Simulation summary

* HfO2 (010) (Pbca)/LuNbO4 (010) (C2/c) interface: r2SCAN+rVV10 with HSE06 band edges hole barrier from HfO2 into LuNbO4 0.36 eV, electron barrier from LuNbO4 into HfO2 1.17 eV
* Sr2SnS4 (100) (Ama2)/ZrO2 (100) (P42/nmc) interface: r2SCAN+rVV10 with HSE06 band edges hole barrier from Sr2SnS4 into ZrO2 1.07 eV, electron barrier from ZrO2 into Sr2SnS4 -1.03 eV
* R-3m CuRhO2(10-14) on Cmce KO(010): r2SCAN+rVV10 with HSE06 band edges hole barrier from CuRhO2 into KO 0.00 eV, electron barrier from KO into CuRhO2 -1.94 eV
* ZrO2 (100) (P42/nmc)/GaP (100) (F-43m) interface: r2SCAN+rVV10 with HSE06 band edges hole barrier from ZrO2 into GaP -3.36 eV, electron barrier from GaP into ZrO2 0.12 eV
* Cs2PtC2 (10-10) (P-3m1)/GaN (11-20) (P63mc) interface: r2SCAN+rVV10 with HSE06 band edges hole barrier from Cs2PtC2 into GaN 3.42 eV, electron barrier from GaN into Cs2PtC2 1.73 eV
* I4/mmm SrO2(001) on P2/c InNbO4(010): r2SCAN+rVV10 with HSE06 band edges hole barrier from SrO2 into InNbO4 1.05 eV, electron barrier from InNbO4 into SrO2 0.89 eV
* BaCu2O2 (001) (I41/amd)/CaS (100) (Fm-3m) interface: r2SCAN+rVV10 with HSE06 band edges hole barrier from BaCu2O2 into CaS 0.06 eV, electron barrier from CaS into BaCu2O2 -0.75 eV
* Hf2N2S (0001) (P-3m1)/Ge (111) (Fd-3m) interface: r2SCAN+rVV10 with HSE06 band edges hole barrier from Hf2N2S into Ge -1.47 eV, electron barrier from Ge into Hf2N2S -0.39 eV